First-principles data

formula	system	method	remark	lg(r_net / s⁻¹) per site, competing pathways excluded, T = 150 °C	lg(r_net / s⁻¹) per site, competing pathways excluded, T = 250 °C	lg(r_net / s⁻¹) per site, competing pathways excluded, T = 350 °C	lg(r_net / s⁻¹) per site, competing pathways excluded, T = 450 °C
bare TiN(100) slab	reaction 2 CH3SO3* → C2H6SO3* + SO3* at a full inhibitor layer of methanesulfonic acid (bound by MeSO3H → CH3SO3* + ½ H2; 5.6 per nm²), 1.78 nm² surface unit cell	transition-state theory on optB88-vdW//r²SCAN+rVV10	r2SCAN+rVV10 missed its lab check on layers' densities and losses; faster ways of decomposing weren't searched; other bonds change too; the product can fall back, so it assumes a further step that takes 1 s; the products may lie far above their lowest places; with estimated vibrations	-21.9	-17.7	-14.8	-12.7
wurtzite CoO(0001) with 5.7 bridging OH per nm² (a model of cobalt's native oxide), carrying the product of Mo(CO)6 → Mo(CO)5* + CO	reaction Mo(CO)5* + H2 → Mo(CO)5(H2) (which leaves the surface), A = 1.40 nm², P = 10 Pa	transition-state theory on rev-vdW-DF2//r²SCAN+rVV10	not checked against measurements; this method nearly closes the oxide's gap	-5.3	-3.6	-2.5	-1.6